Computed values

r²SCAN+rVV10 run on NaI·2H2O (space group P-1, #2) finished: I quadrupolar coupling magnitude = 67.5 MHz, highest pure quadrupole resonance frequency of iodine = 19.0 MHz
r²SCAN+rVV10 run on sodium copper tin chloride NaCuSnCl6 (space group P-31c, #163) finished: Cu quadrupolar coupling magnitude = 3.06 MHz, highest pure quadrupole resonance frequency of copper = 1.53 MHz, principal component of the electric field gradient at the tin site = 0.60 ×10²¹ V/m², asymmetry parameter η of the Sn EFG tensor = 0.00, principal component of the electric field gradient at the chlorine site = 15.8 ×10²¹ V/m², asymmetry parameter η of the Cl EFG tensor = 0.54
r2SCAN run on SrNiSn2 intermetallic (space group Pnma, #62) finished: Ni quadrupolar coupling magnitude = 4.57 MHz, highest pure quadrupole resonance frequency of nickel = 2.45 MHz
r2SCAN run on europium gold germanide EuAu2Ge2 (space group I4/mmm, #139) finished: Ge quadrupolar coupling magnitude = 16.1 MHz, highest pure quadrupole resonance frequency of germanium = 2.69 MHz
r²SCAN+U+rVV10 run on LiMoBr6 (space group C2/m) finished: Mo quadrupolar coupling magnitude = 5.40 MHz, highest pure quadrupole resonance frequency of molybdenum = 1.62 MHz
r2SCAN run on CsCrO3F (space group Cc, #9) finished: Cr quadrupolar coupling magnitude = 17.5 MHz, highest pure quadrupole resonance frequency of chromium = 8.76 MHz, principal component of the electric field gradient at the fluorine site = 10.2 ×10²¹ V/m², asymmetry parameter η of the F EFG tensor = 0.01
r2SCAN run on LaCo2SbAs (space group P4/nmm, #129) finished: Sb quadrupolar coupling magnitude = 29.6 MHz, highest pure quadrupole resonance frequency of antimony = 8.63 MHz, principal component of the electric field gradient at the arsenic site = -7.31 ×10²¹ V/m², asymmetry parameter η of the As EFG tensor = 0.39, As quadrupolar coupling magnitude = 55.0 MHz, highest pure quadrupole resonance frequency of arsenic = 28.2 MHz
r2SCAN run on CrNiPd2 intermetallic (space group P4/mmm, #123) finished: Ni quadrupolar coupling magnitude = 9.46 MHz, highest pure quadrupole resonance frequency of nickel = 4.96 MHz, principal component of the electric field gradient at the palladium site = 4.58 ×10²¹ V/m², asymmetry parameter η of the Pd EFG tensor = 0.96, Pd quadrupolar coupling magnitude = 73.2 MHz, highest pure quadrupole resonance frequency of palladium = 19.5 MHz
r²SCAN+rVV10 run on K3IBr2 (space group P-3m1) finished: Br quadrupolar coupling magnitude = 8.44 MHz, highest pure quadrupole resonance frequency of bromine = 4.22 MHz
r²SCAN+rVV10 run on Rb2PaI4Br2 (space group C2/m) finished: I quadrupolar coupling magnitude = 112 MHz, highest pure quadrupole resonance frequency of iodine = 30.2 MHz, principal component of the electric field gradient at the bromine site = 3.55 ×10²¹ V/m², asymmetry parameter η of the Br EFG tensor = 0.50, Br quadrupolar coupling magnitude = 26.5 MHz, highest pure quadrupole resonance frequency of bromine = 13.8 MHz
r2SCAN run on TiTa2Sn intermetallic (space group P4/mmm, #123) finished: Ta quadrupolar coupling magnitude = 1571 MHz, highest pure quadrupole resonance frequency of tantalum = 332 MHz, principal component of the electric field gradient at the tin site = 1.88 ×10²¹ V/m², asymmetry parameter η of the Sn EFG tensor = 0.00
r2SCAN run on CaCu2Zn5 intermetallic (space group Immm, #71) finished: Cu quadrupolar coupling magnitude = 6.32 MHz, highest pure quadrupole resonance frequency of copper = 3.16 MHz
r2SCAN run on bismuth gallium aluminum oxide Bi2GaAlO6 (space group P21/c, #14) finished: Ga quadrupolar coupling magnitude = 0.846 MHz, highest pure quadrupole resonance frequency of gallium = 0.472 MHz, principal component of the electric field gradient at the aluminum site = 0.062 ×10²¹ V/m², asymmetry parameter η of the Al EFG tensor = 0.85, Al quadrupolar coupling magnitude = 0.219 MHz, highest pure quadrupole resonance frequency of aluminum = 0.059 MHz
r2SCAN run on ZrCu intermetallic (space group Pnma, #62) finished: Cu quadrupolar coupling magnitude = 20.0 MHz, highest pure quadrupole resonance frequency of copper = 10.1 MHz
r2SCAN run on CaMg3Zn intermetallic (space group P21/m, #11) finished: Zn quadrupolar coupling magnitude = 3.55 MHz, highest pure quadrupole resonance frequency of zinc = 1.03 MHz
r²SCAN+rVV10 run on CsPuVSe4 (space group P21/m) finished: V quadrupolar coupling magnitude = 6.53 MHz, highest pure quadrupole resonance frequency of vanadium = 1.39 MHz
r2SCAN run on scandium palladium antimonide ScPd8Sb2 (space group C2/m, #12) finished: Sb quadrupolar coupling magnitude = 114 MHz, highest pure quadrupole resonance frequency of antimony = 32.7 MHz
r2SCAN run on strontium zinc nitride SrZn2N2 (space group P-3m1, #164) finished: Zn quadrupolar coupling magnitude = 7.30 MHz, highest pure quadrupole resonance frequency of zinc = 2.19 MHz, principal component of the electric field gradient at the nitrogen site = -0.55 ×10²¹ V/m², asymmetry parameter η of the N EFG tensor = 0.00, N quadrupolar coupling magnitude = 0.271 MHz, highest pure quadrupole resonance frequency of nitrogen = 0.203 MHz
r2SCAN run on AlB2-type NbB2 (space group P6/mmm) finished: B quadrupolar coupling magnitude = 0.080 MHz, highest pure quadrupole resonance frequency of boron = 0.040 MHz
r²SCAN+rVV10 run on potassium sodium scandium chloride KNaSc2Cl8 (space group P2/m, #10) finished: Na quadrupolar coupling magnitude = 2.17 MHz, highest pure quadrupole resonance frequency of sodium = 1.15 MHz, principal component of the electric field gradient at the scandium site = -4.21 ×10²¹ V/m², asymmetry parameter η of the Sc EFG tensor = 0.45, Sc quadrupolar coupling magnitude = 22.4 MHz, highest pure quadrupole resonance frequency of scandium = 4.70 MHz
r²SCAN+U run on calcium lanthanum manganese oxide CaLa2MnO6 (space group R-3, #148) finished: La quadrupolar coupling magnitude = 69.2 MHz, highest pure quadrupole resonance frequency of lanthanum = 14.8 MHz, principal component of the electric field gradient at the manganese site = 0.192 ×10²¹ V/m², asymmetry parameter η of the Mn EFG tensor = 0.06, Mn quadrupolar coupling magnitude = 1.53 MHz, highest pure quadrupole resonance frequency of manganese = 0.458 MHz
r2SCAN run on La2CoGeN (space group P21/m, #11) finished: Ge quadrupolar coupling magnitude = 4.89 MHz, highest pure quadrupole resonance frequency of germanium = 0.794 MHz, principal component of the electric field gradient at the nitrogen site = -1.27 ×10²¹ V/m², asymmetry parameter η of the N EFG tensor = 0.40, N quadrupolar coupling magnitude = 0.630 MHz, highest pure quadrupole resonance frequency of nitrogen = 0.535 MHz
r²SCAN+U run on BiCoSbO6 (space group P42nm) finished: Co quadrupolar coupling magnitude = 118 MHz, highest pure quadrupole resonance frequency of cobalt = 25.2 MHz, principal component of the electric field gradient at the antimony site = -5.60 ×10²¹ V/m², asymmetry parameter η of the Sb EFG tensor = 0.52, Sb quadrupolar coupling magnitude = 73.5 MHz, highest pure quadrupole resonance frequency of antimony = 21.1 MHz
r2SCAN run on MgBeO2 (space group Pna21) finished: Be quadrupolar coupling magnitude = 0.117 MHz, highest pure quadrupole resonance frequency of beryllium = 0.061 MHz